First-principles data

## gaseous PH2(NiPr2), name: (diisopropylamino)phosphine
CCSD(T)//ωB97X-D3(BJ) results
remark: not checked against measurements; the ion is at best metastable
IP_ad: 7.48 eV

## α-cristobalite SiO2(101) with 4.9 single silanols per nm², band of the O-C stretch of CH3 bonded to O (one mode per cell) at the reacting site after the step O-HfCl3* + MeOH → O-HfCl2(OMe)* + HCl (earlier: HfCl4 binds at O-H and loses Cl as HCl), 1.6 nm² cell
r2SCAN+rVV10 results
remark: the product may have lower forms
average interatomic distance in the bonds that stretch: 1.418 Å
bond-parallel Cartesian force constant k∥ between the two bonded atoms: 20.4 eV/Å²
fraction of the band's vibrational character from the assigned motion: 72 %

## β-Si3N4(10-10) (4.5 NH2/nm², 4.5 NH/nm²), C atom (bonded to 2 H, C and Zn; one of 2 alike) of intact adsorbed ZnEt2, surface coverage 0.76 nm⁻²
r2SCAN on r2SCAN+rVV10 geometries results
ground-state q_Bader(C): -0.26 e
Bader charge of C with the core hole (hole charge included): -1.11 e
core-hole-induced increase in the adsorbate's Bader electron count (overestimates CT): 0.12
max–min spread in initial-state C 1s chemical shifts among like atoms: 0.08 eV

## amorphous mixed oxide of indium, gallium and zinc in the atomic proportions 1:4:1, O vacancy holding one H (charge 0; as H on metal; the missing O was bonded to 2 Ga; nearest metals Ga at 1.7 Å, Ga at 2.1 Å, Ga at 2.7 Å, Zn at 2.8 Å and Zn at 3.1 Å)
LAK on r2SCAN geometries results
remark: not checked against measurements; a learned potential made the glass; it may ionize in a larger cell; this form is never the stable one in HSE06
root-mean-square width of the entire electron spin resonance spectrum arising from indium, gallium and hydrogen hyperfine interactions: 71.4 mT
square root of the second central moment of the full EPR spectrum due to In, Ga and H hyperfine interactions without the nucleus contributing most: 35.2 mT
PR_spin (fraction of cell, ≈170 atoms): 0.052

## clean (10-10)-oriented AlN surface, Si atom (in Cl3Si; bonded to 3 Cl, and to N of the surface) of the adsorbed product of the step Si2Cl6 → SiCl3* + SiCl3* (SiCl3 = trichlorosilyl), surface coverage 1.08 nm⁻²
r2SCAN on r2SCAN+rVV10 geometries results
remark: the product may have lower forms
ground-state q_Bader(Si): 2.91 e
Bader charge of Si with the core hole (hole charge included): 2.42 e
core-hole-induced increase in the adsorbate's Bader electron count (overestimates CT): 0.44

## antiferrodistortive strontium titanium oxide, W-for-Ti substitution, total magnetization (μB): 0 for q = +2, 1 for q = +1
r2SCAN + one-dimensional multiphonon theory with HSE06 coupling results
remark: one charge would lose its carrier to a band; depends on the cell's size; may include a distortion of the host itself; other routes probably dominate; such values missed their lab check badly, and real capture can be far faster
electron capture cross-section σn at room temperature via direct multiphonon emission, defect charge q = +2 before capture: 5.6e-16 cm²

## reaction Ru(C2H5)Cp(CO)2* + O* → Ru(CH3CH)Cp(CO)2* + OH* on Ru(0001) precovered with 7.5 O per nm², slab cell with a surface area of 1.59 nm²
harmonic transition-state theory on rev-vdW-DF2 results
remark: this method missed its lab check on clean surfaces' barriers; an adsorbed state may be short-lived; may be too fast, as any rise to the separated fragments isn't counted
log10 of the site-normalized forward rate constant in s⁻¹ at unit coverages, 200 °C: -2.4
log10 of the site-normalized forward rate constant in s⁻¹ at unit coverages, 300 °C: 0.2
log10 of the site-normalized forward rate constant in s⁻¹ at unit coverages, 400 °C: 2.0

## α-aluminium oxide (R-3c, no. 167), Ca-for-Al substitution complexed with a Zr-for-Al substitution, charge +1, spin 1/2, about C1 symmetry, nucleus: Al with 6 O at 1.80 to 2.01 Å, 1.97 Å from the atom with the most spin
HSE06 results
²⁷Al quadrupolar coupling constant: 4.77 MHz
asymmetry parameter η: 0.37
spin density integrated over the atom's Voronoi cell: -0.007 electrons
Ns↑ − Ns↓ in the atom's PAW sphere: -0.002 electrons
atomic p spin population ρp (PAW sphere): -0.003 electrons
integrated d spin density inside the atomic PAW sphere: -0.002 electrons

## amorphous In-Zn-O with In:Zn = 1:2, O atom (bonded to 1 In and 3 Zn; 2.59 Å from the defect) at an O vacancy with one H 4.2 Å away (charge -1; as H on metal; the missing O was bonded to 2 In and 2 Zn; the metals nearest to the vacant site are In at 1.6 Å, Zn at 2.0 Å, Zn at 2.5 Å, In at 3.1 Å and Zn at 3.3 Å)
r2SCAN results
remark: not checked against measurements; a learned potential made the glass; it may ionize in a larger cell; metals trap two of the electrons, and in HSE06 such forms are almost never as stable as charge +1; without the cell's charged background, about 0.2 eV higher per unit of positive charge; with the core hole its sign may differ
O 1s BE shift (initial state only) vs. mean O BE of the defect-free film: -0.43 eV
O 1s binding energy shift in the initial-state approximation, relative to the same atom without the defect: -0.26 eV

## free-standing defect-free H-phase WSe2 monolayer with one Mn adatom, at 2% biaxial tensile strain, at the site where it adsorbs
r2SCAN+rVV10 results
electrons lost by Mn according to Bader charge analysis: 0.70 e
shortest manganese–selenium distance: 2.64 Å
shortest manganese–tungsten distance: 3.30 Å

## free-standing (011) slab of nonpolar orthorhombic (Pbcn) HfO2 with 3 cation layers, indices based on a 4.9 × 5.7 × 5.2 Å unit cell, bare surfaces
HSE06 on r2SCAN+rVV10 geometries results
remark: not checked against measurements; it may have no barrier to the lower form; only metastable; the k-mesh can miss a band edge
χ (from bulk CBM, face with higher E_vac): 1.38 eV
EA (bulk band edge, lower-vacuum-level surface): 1.23 eV

## elementary step AlH(CH3)2* → Al(CH3)2* + H* on NiAl(110) (Al/Ni termination) precovered with 2.4 cyclopentadienyl (Cp) per nm², slab cell with a surface area of 1.64 nm²
r2SCAN+rVV10//rev-vdW-DF2 results
remark: this method puts whole depositions too far uphill; the layer rearranges into a higher form than its reference, and a lower one may exist; the search may have missed a lower arrangement of the layer
reaction energy relative to isolated adsorbed species, without coadsorbate interactions: -0.20 eV

## amorphous mixed oxide of indium, gallium and zinc in the atomic proportions 3:1:2, O atom (bonded to 3 In; 3.86 Å from the defect) at interstitial H (charge +1; as a hydroxyl; nearest metals In at 2.4 Å, In at 2.4 Å, Ga at 2.4 Å, Zn at 2.6 Å and Zn at 3.2 Å)
HSE06 on r2SCAN geometries results
remark: such values missed their lab check; a learned potential made the glass
¹⁷O quadrupole coupling constant (C_Q): 4.44 MHz

## non-crystalline In2O3, reaction In-O + H2S → In-SH + H-O of one molecule with one In-O bond, 2.32 Å bond (low-product choice), In attacked with 5 O neighbours, leaving O with 4 In neighbours at 90°, 105° and 135° to the bond
rev-vdW-DF2 on r2SCAN+rVV10 geometries results
remark: the same calculation in r2SCAN+rVV10 missed its lab check on reaction energies; a learned potential made the glass; other bonds change too; the search is unsure in glasses with a metal; the molecule falls apart with no barrier; includes a lasting rearrangement of the glass
energy of the product minus that of the free molecule plus the empty glass: 1.13 eV

## 4H-carborundum, Rh-for-Si substitution, 4H polytype, charge -1, spin 1, on the hexagonal site of Si, about Cs symmetry, nucleus: C with 4 Si at 1.87 to 1.89 Å, 4.77 Å from the atom with the most spin, mean of 4 alike
HSE06 results
remark: the ground state is unsure
isotropic HFCC for ¹³C: 7.12 MHz
axial component b of the carbon-13 hyperfine tensor (A∥ = a + 2b): 0.85 MHz
spin density integrated over the atom's Voronoi cell: 0.016 electrons
Ns↑ − Ns↓ in the atom's PAW sphere: 0.002 electrons
atomic p spin population ρp (PAW sphere): 0.008 electrons

## tantalum mononitride (P-6m2, no. 187), freestanding nanowire (growth direction [0001], diameter 1.34 nm), wire stoichiometry Ta19N19, 38 atoms in the 1D unit cell
RPBE on rescaled r2SCAN geometries results
remark: this method missed its lab check on elements' work functions
electron work function: 4.53 eV

## fourth intermediate in the aqueous cleavage of the Si-H bond of SiH2(NH2)-H (a cluster model of hydrogen-rich nitride or polysilazane) by OH⁻, 3 further explicit waters, etchant at 1 mol/L, associative path; at this point: with the bond broken and a new group on the center
B3LYP-D4/C-PCM results
interatomic distance r(Si-H) for the bond to the departing group: 3.716 Å

## surface step Ru(CH3)Cl(CO)3* + H* → RuCl(CO)3* + CH4* on the Al/Ru-terminated (110) face of RuAl
harmonic transition-state theory on r2SCAN+rVV10//rev-vdW-DF2 results
remark: the same calculation in rev-vdW-DF2 missed its lab check on barriers; a much lower path may exist; the slab's lower magnetic state isn't used
log10 of the site-normalized forward rate constant in s⁻¹ at unit coverages, 200 °C: -7.2
log10 of the site-normalized forward rate constant in s⁻¹ at unit coverages, 300 °C: -3.4
log10 of the site-normalized forward rate constant in s⁻¹ at unit coverages, 400 °C: -0.8
log10 kb (s⁻¹ per site, unit coverages) at 300 °C: -3.2

## homogeneous gas-phase protolytic reaction between Nb(OH)3Cl2 and H2O producing Nb(OH)4Cl and HCl
ωB97X-D3(BJ) results
TS entropy at 298 K and 1 bar relative to separated reactants (singlet pathway, step 1 of 2): -158.7 J/(mol K)
ZPE contribution to ΔH‡ referenced to infinitely separated reactants (singlet channel, step 1 of 2): 5.7 kJ/mol

## elementary step H2* → 2 H* on the Si-terminated (111) surface of NiSi2 bearing 7.8 preadsorbed Cl per nm², slab cell with a surface area of 1.15 nm²
RPBE//rev-vdW-DF2 results
remark: a stray imaginary mode, so a lower structure may lie near; DFT didn't follow the whole path; it binds differently on the clean surface
transition-state energy relative to that on the clean surface, both referenced to the gas phase: 0.52 eV

## a-Al2O3/a-SiO2 interface with a nearby oxygen vacancy, 5.2 Å into the a-Al2O3 from interface 1
HISS results
remark: one site in one model; a metastable level in HSE06; the glass itself may hold the carrier; the same calculation in HSE06 missed its lab check
-1/-2 trap level above the valence band edge of amorphous Al2O3: 5.58 eV

## the aqueous cleavage of the Ti-O bond of Ti(OH)2F-OTi(OH)3 (a cluster model of TiO2) by HF, 3 further explicit waters, etchant at 1 mol/L, a path on which the metal first binds the new group
ωB97M-V/SMD//B3LYP-D4 results
remark: this method missed its lab check; the change with temperature is unreliable; the metal has fewer neighbors than in many solids, so may react far more easily than its film; the metal may hold too few waters; ωB97M-V's barriers on metals are below measured ones; forms with a further bridge, which can be much lower, were left out
log10 k (Eyring, per bond, k in s⁻¹, 80 °C, 1 M etchant): 5.5

## CCCHC(O)CO(ads) → CCCHCO(ads) + CO(ads) on Rh(100)
harmonic transition-state theory on r2SCAN+rVV10//rev-vdW-DF2 results
remark: the same calculation in rev-vdW-DF2 missed its lab check on barriers
200 °C forward rate constant, log10(k/s⁻¹): 11.2
300 °C forward rate constant, log10(k/s⁻¹): 11.6
400 °C forward rate constant, log10(k/s⁻¹): 11.8
log10 kb (s⁻¹ per site, unit coverages) at 300 °C: 0.9

## the reaction HCOOH* → CHOH* + O* on Mo(321) precovered with 1.8 acac per nm², 1.67 nm² cell, acac: acetylacetonate
harmonic transition-state theory on rev-vdW-DF2 results
remark: this method missed its lab check on clean surfaces' barriers; the layer has a lower arrangement that the search missed; any barrier to entering the layer is left out
log₁₀ of the reaction probability per gas-surface collision at 300 °C, without blocking by the layer: 0.0